DFT results

DFT-PBEsol predicts that Cd₃MnS₃Se [Amm2] has a density of 4.791 g/cm³, a mean distance to the nearest neighbour of 2.480 Å, a lattice constant a of 4.120 Å, a lattice constant b of 8.223 Å, a lattice constant c of 11.61 Å and a mean distance from the Mn site to its 4 nearest neighbours of 2.426 Å. DFT-PBEsol gives Fe₉Al₂Pt [P3̄m1] a density of 8.831 g/cm³, a mean distance to the nearest neighbour of 2.536 Å, a lattice constant a of 5.113 Å, a lattice constant c of 6.244 Å and a mean distance from the Pt site to its 12 nearest neighbours of 2.566 Å.